Simulation summary

Within r2SCAN+rVV10, a lone Ag atom adsorbed on Pt(111) with both in-plane lattice constants expanded by 3% (remark: not checked against measurements; the slab's magnetism may be an artefact) is found to have an adatom migration barrier for hopping in the most favourable direction of 0.147 eV.
The reaction HI(g) → I(surface) + 1/2 H2(g) on I-adsorbed Si(111) (θ = 10.4 I/nm², clean starting surface: 2×2 with adatoms and rest atoms) (cell area 1.53 nm²) was studied in rev-vdW-DF2//r2SCAN+rVV10 (remark: r2SCAN+rVV10 missed its lab check on metals; a rebuilt layer, which a real surface needn't reach), where its mean energy change of the reaction on going from zero to this coverage equals -1.18 eV.
Within rev-vdW-DF2 on r2SCAN+rVV10 geometries, one Ne atom in glassy ZnSnO₃ (at one cell's bottleneck, in a ring of 2 Sn, 4 Zn and 6 O atoms, centred 1.44 Å from the nearest atom of the undisturbed glass, closest contact Ne to O 2.18 Å) (remark: not checked against measurements; a learned potential made the glass; bonds of the glass change) is found to have a permeation energy barrier ΔE_perm (top of the easiest pathway through the glass, with the free gas as zero) of 2.74 eV.
SiFI₂(ads) → SiI₂(ads) + F(ads) on NiSi(010) (Ni/Si termination, b < a < c) was studied in rev-vdW-DF2 (remark: this method missed its lab check; further bonds break past the saddle), where its forward barrier Ea,fwd, referenced to the adsorbed reactant equals 0.50 eV.
Within r²SCAN, phosphorus diffusion in the Cu lattice (remark: this method missed its lab check) is found to have an activation energy for migration of the P–vacancy pair on Cu sites of 0.62 eV and a migration barrier of the P interstitial or interstitialcy of 0.63 eV.
Within r2SCAN ΔSCF on HSE06 geometries, an O atom (bonded to 1 O at 1.46 Å and 2 Al at 1.87 to 1.90 Å; bonded to the added O; 3.4 Å into the amorphous Al2O3 from the interface) at interstitial O (charge 0; 2.9 Å into the amorphous Al2O3 from the interface) in a stack of a-Al₂O₃-coated a-InGa₃Zn₂O₈ (remark: atoms' shifts narrowly missed their lab check; one small model of the interface; includes a wider rearrangement of the stack; a final state kept from drawing electrons into an empty level) is found to have an O 1s binding energy shift with respect to the same atom without the defect of 2.56 eV.
Within rev-vdW-DF2, cleavage of SiH₃CH₃* into SiH₂CH₃* and H* on CsCl-structured RuSi(110) with Ru/Si termination and 13.4 preadsorbed O per nm² (A = 0.97 nm²) (remark: this method missed its lab check on clean surfaces' barriers; the layer has a lower arrangement that the search missed; the surface itself rearranges; counts from the reactant's rearranged layer; the top may be too high, as its layer is in a higher form than the reactant's; may include a further rebuilding of the surface; the barrier may be too low, as DFT didn't follow the whole path; it binds differently on the clean surface) is found to have a transition-state energy relative to that on the clean surface, both referenced to the gas phase of 2.41 eV.
the reaction Al(CH3)3* → Al(CH3)2* + CH3* on Al-terminated γ-TiAl(110) precovered with 17.5 Al per nm² (1.37 nm² cell) was studied in harmonic transition-state theory on optB88-vdW//rev-vdW-DF2 (remark: the same calculation in rev-vdW-DF2 missed its lab check on clean surfaces' barriers), where its base-10 logarithm of the reactive sticking coefficient at 300 °C equals 0.0.
the reaction AlHCl* → AlCl* + H* on Al/Cu-terminated θ-CuAl2(101) was studied in optB88-vdW//rev-vdW-DF2 (remark: this method puts whole depositions too far uphill), where its reaction energy for separately adsorbed reactants and products equals -0.10 eV.
Within ωB97M-V//ωB97X-D3(BJ), the gas-phase ion-pair formation e⁻ + Y(NMe2)3 → Y(NMe2)2⁺ + NMe2⁻ + e⁻ (remark: not checked against measurements) is found to have a thermochemical onset at 0 K of 8.22 eV.
A gallium–vacancy defect pair (GaAl–VAl) in w-aluminium nitride (charge -2, spin 1/2, about Cs symmetry, nucleus: Al with 4 N at 1.86 to 1.90 Å, 1.86 Å from the atom with the most spin, mean of 2 alike) was studied in r2SCAN on HSE06 geometries (remark: the isotropic part lacks core polarization), where its isotropic component of the aluminum-27 hyperfine interaction equals -28.9 MHz and its axial part b of the aluminum-27 hyperfine interaction (A∥ = A_iso + 2b) equals 0.99 MHz.
Within ωB97M-V//ωB97X-D3(BJ), the reactant complex of the gas-phase oxidative addition CuCp + HCl → CuHCpCl (spin multiplicity 1) (remark: not checked against measurements) is found to have an enthalpy minus the summed enthalpies of the isolated reactants, all at 298 K of -62.6 kJ mol⁻¹.
Within PBEsol on HSE06 geometries, a ruthenium dopant on a gallium site (RuGa) in hexagonal gallium mononitride (charge -1, spin 2, about Cs symmetry, nucleus: Ga with 4 N at 1.90 to 1.96 Å, 3.24 Å from the atom with the most spin, mean of 2 alike) (remark: the ground state is unsure; the isotropic part lacks core polarization) is found to have an isotropic hyperfine parameter a(⁶⁹Ga) of 5.56 MHz and an anisotropic part (A∥ − a_iso)/2 of the ⁶⁹Ga hyperfine interaction of -0.67 MHz.
Within optB88-vdW//rev-vdW-DF2, the reaction Al(Me-amd)I* → Al(Me-amd)* + I* on Al/Cu-terminated η2-CuAl(001) (axes b < c < a) (Me-amd: N,N'-dimethylacetamidinate) (remark: this method puts whole depositions too far uphill) is found to have a reaction energy for separately adsorbed reactants and products of 0.59 eV.
Within r2SCAN+rVV10, the ligand transfer F* + CH3COCl → Cl* + CH3COF, which hands Cl to a top Zr atom (originally bonded to 6 F) on β-ZrF4(100) (1.54 nm² cell) is found to have a new chlorine–zirconium bond length in the product of 2.32 Å.
C on Si's site with added F near the interface of nitrided SiO2 on the polar faces of 4H-SiC (depth 3.2 Å into 4H-SiC measured from interface 1, the (0001) Si face of 4H-SiC facing nitrided SiO₂) was studied in TASK (remark: one site in one model; the passivant doesn't stay bonded at the defect; the same calculation in HSE06 missed its lab check), where its (+1/0) charge transition level above the VBM of 4H-SiC equals 0.54 eV.
Nb on Ga's site in zinc-blende GaAs in F-43m (charge +1, 1 unpaired electron) was studied in r²SCAN, where its distance between Nb and its 4 nearest As neighbours equals 2.51 Å.
Within DD-r2SCAN + one-dimensional multiphonon theory with HSE06 coupling, a carbon dopant on an aluminum site (CAl) in α-aluminum(III) oxide (net magnetization 1 μB (q = +2), 0 μB (q = +1)) (remark: from an extrapolated curve; such values missed their lab check badly, and real capture can be far faster) is found to have a hole capture cross-section σp at 300 K via direct multiphonon emission, defect charge q = +1 before capture of 4.7e-18 cm².
the MoSi₂(110) surface step SiICH₃(a) → SiCH₃(a) + I(a) (tetragonal phase, Mo/Si-terminated) was studied in harmonic transition-state theory on rev-vdW-DF2 (remark: this method missed its lab check on barriers; the saddle has no imaginary mode on a rigid slab), where its log10 kf(200 °C) in s⁻¹ equals 12.4, its log10 kf(300 °C) in s⁻¹ equals 12.5, its log10 kf(400 °C) in s⁻¹ equals 12.5 and its common logarithm of the rate constant of the back reaction in s⁻¹ per site, at 300 °C and unit coverages equals 7.9.
Within optB88-vdW//rev-vdW-DF2, the reaction Si3H8* → SiH3SiH2* + SiH3* on Si-terminated CoSi2(111) precovered with 0.7 iPr-dad per nm² (1.49 nm² cell, iPr-dad: 1,4-diisopropyl-1,4-diazabutadiene) (remark: the same calculation in rev-vdW-DF2 missed its lab check on clean surfaces' barriers; the clean surface's cell may differ in width) is found to have a transition-state energy relative to that on the clean surface, both referenced to the gas phase of -0.14 eV.
Within r2SCAN+rVV10, the band of the symmetric N-H stretch of weakly hydrogen-bonded NH2 bonded to two Mo (one mode per cell) at the reacting site after the step NH3 → NH2* + H* (NH3 dissociates at a bond to H) on (2×1)-O on Mo(110), 0.5 ML, threefold hollow adsorption (simulation cell of 1.1 nm²) (remark: the product may have lower forms) is found to have a ⟨d⟩ of the stretching bonds of 1.020 Å, a longitudinal interatomic force constant (Cartesian IFC) of the bond of 38.9 eV/Å² and a H···O H-bond distance of 2.44 Å.
Within PBEsol on HSE06 geometries, P on Ge's site next to P on Si's site in zinc-blende SiGe in F-43m (an ordered alloy, charge +1, spin 1/2, about C3v symmetry, nucleus: Si with 4 Ge at 2.39 to 2.40 Å, 3.87 Å from the atom with the most spin, mean of 3 alike) (remark: rough, as it's sensitive to the k-mesh; the isotropic part lacks core polarization) is found to have a ²⁹Si Fermi contact term of -20.7 MHz and a silicon-29 dipolar hyperfine coupling constant (A∥ − A_iso)/2 of -1.44 MHz.
Within LAK on r2SCAN geometries, a Zn atom (bonded to 4 O; 3.83 Å from the defect) at an O vacancy (charge +2; the missing O was bonded to 2 In and 2 Zn; nearest metals In at 2.4 Å, In at 2.5 Å, Zn at 2.5 Å, Zn at 2.9 Å and Zn at 2.9 Å) in indium zinc oxide (amorphous, 1 In per 3 Zn) (remark: such values missed their lab check; a learned potential made the glass) is found to have a ⁶⁷Zn quadrupole coupling C_Q (eQV_zz/h) of 19.0 MHz.
Within DD-r2SCAN, an aluminum–vacancy defect pair (AlZn–VGa) in indium gallium zinc oxide (InGaZnO₄) in P2/m (ordered-cation model, N↑ − N↓ equivalent to 1 μB at q = +1 and 0 μB at q = 0) (remark: one charge is never the lowest (negative U)) is found to have an ε(+1/0) − Ev of 2.21 eV and an Ec − ε(+1/0) of 1.87 eV.
Within HSE06 on r2SCAN+rVV10 geometries, zinc blende AlN with Ca on 2.08% of the cation sites and O on 2.08% of the anion sites (stress-free, one quasi-random Al47CaN47O cell) (remark: not checked against measurements) is found to have a relative energy with respect to the wurtzite phase of 57.9 meV per formula unit.
Within r2SCAN on HSE06 geometries, a magnesium–silicon defect pair (MgHf–SiHf) in hafnium(IV) oxide (HfO₂) in Pca2₁ (charge -3, spin 1/2, about C1 symmetry, nucleus: Mg with 6 O at 2.11 to 2.27 Å, part of the defect, 3.19 Å from the atom with the most spin) (remark: the electron may be partly the host's own; the sign means little, as η is near 1) is found to have a ²⁵Mg NQCC of 4.38 MHz.
CaO in Fm-3m (in tension along [100], other stresses relaxed) was studied in r²SCAN (remark: past the first instability in r2SCAN), where its [010] lateral strain at a longitudinal tensile strain of 10% equals -1.6 %, its [010] lateral strain at a longitudinal tensile strain of 12.5% equals -2.0 %, its [010] lateral strain at a longitudinal tensile strain of 15% equals -2.2 %, its [010] lateral strain at a longitudinal tensile strain of 17.5% equals -2.5 %, its [010] lateral strain at a longitudinal tensile strain of 20% equals -2.7 % and its [010] lateral strain at a longitudinal tensile strain of 22.5% equals -2.9 %.
Within HSE06 on r2SCAN geometries, α-Ga2O3 (R-3c) with Mo on 6.25% of the Ga sites (2.6×10²¹ cm⁻³) (periodic array of neutral dopants, at the undoped r2SCAN lattice, no spin-orbit coupling) (remark: not checked against measurements) is found to have a molybdenum character of the conduction band edge of 1.1 % and a difference in conduction band edge energy between spin channels (minority minus majority) of 0.046 eV.
Within HSE06 on r2SCAN geometries, an O atom (bonded to 3 Ga at 1.86 to 2.03 Å) in indium gallium oxide (amorphous, 1 In per 5 Ga) (pristine, quenched model 8) (remark: such values missed their lab check; a learned potential made the glass) is found to have a ¹⁷O quadrupolar coupling constant C_Q of 4.53 MHz.
A surface S atom (bonded to H, and to 2 O of the adsorbate; 0.9 Å above the adsorbate-free surface's top heavy atom) beside reacted O3 (split into HO2 (with H from the slab, on S) and HOS (with SH from the slab, on Zn)) on sphalerite-type ZnS(110) with one H₂S for each top-layer Zn, one third of them dissociated into SH and H (at a coverage of 0.82/nm²) was studied in HSE06 ΔSCF on r2SCAN+rVV10 geometries (remark: its lab check passed, but had no case like this; the surface is metastable, as it has a lower form; other products may be lower; less sure, as electrons probably drifted into a level that the hole pulls down), where its S 2p3/2 BE (vs. E_vac of the adsorbate-free surface, one-point calibration to experiment) equals 172.57 eV and its EB(S 2p3/2) − EB(substrate S 2p3/2) equals 6.21 eV.
The band of the skeletal bend at CH bonded to two C, Pt and Ru (mixed with the bend of CH bonded to two C, Pt and Ru; the higher in wavenumber of 2 such; one mode per cell) at the reacting site after the step Pt(MeCp)Me3 → C9H15Pt* + H* (Pt(MeCp)Me3 dissociates at a C-H bond of the ring's methyl) on bare Ru(0001) (1.0 nm² cell) was studied in PBEsol (remark: not checked against measurements; the product may have lower forms), where its IR intensity per cell with the field normal to the surface equals 0.3 km/mol.
Within r2SCAN+rVV10, Sb_3 cluster on the clean MgO(100) surface (most stable isomer lying flat on the surface) (remark: the flat form isn't level) is found to have a shortest Sb-Sb internuclear distance in the cluster of 2.75 Å, a shortest bond length to surface O of 2.23 Å, a cluster net charge from Bader analysis of -0.18 e, a μ_spin(cluster), Hirshfeld of 0.9 μB and an adhesion energy from a single-point free-cluster reference at the supported geometry (positive if bound) of 1.29 eV.